DFT results

Q: What does r2SCAN+rVV10 give for a BeS(110)/ZnO(101̄0) junction?
A: The W_sep is 0.972 J m-2, the closest atomic contact across the interface is 1.53 Å and the interface dipole Δ is 0.537 eV.

Q: What does r2SCAN+rVV10 with HSE06 band edges give for the Ni₂Ge(001)/YOF(0001) contact (remark: this method failed a lab check: a barrier's change between two metals on one substrate)?
A: The electron barrier height is 3.05 eV and the hole barrier height is 3.61 eV.

Task: estimate the r2SCAN+rVV10 with HSE06 band edges result for a film of HfGeTe₄(010) on SrTiO₃(110).
Answer: valence-band edge of HfGeTe₄ above that of SrTiO₃ 2.32 eV and conduction-band edge of HfGeTe₄ above that of SrTiO₃ -0.364 eV

Task: estimate the r2SCAN+rVV10 with HSE06 band edges result for a film of BaF₂(110) on ScNiBi(110).
Answer: valence-band edge of BaF₂ above that of ScNiBi -5.79 eV and conduction-band edge of BaF₂ above that of ScNiBi 2.84 eV

Q: What does r2SCAN+rVV10 give for a NbAs₂(201̄)/Ba₂ZnAs₂(010) junction?
A: The closest atomic contact across the interface is 2.74 Å and the interface dipole Δ is 2.57 eV.

Q: What does r2SCAN+rVV10 give for a Fe(110)/CaZrO₃(001) junction, fit 2 (remark: this method failed a lab check: work of separation)?
A: The W_sep is 1.69 J m-2.

Q: What does r2SCAN+rVV10 with HSE06 band edges give for the Zn(101̄0)/WSSe monolayer (S side down) junction (remark: this method failed a lab check: a barrier's change between two contacts, against spectra)?
A: The electron barrier height is 0.499 eV and the hole barrier height is 1.43 eV.

Task: estimate the r2SCAN+rVV10 result for Ba(110) on CaO(001) (rock salt structure).
Answer: interfacial separation 3.03 Å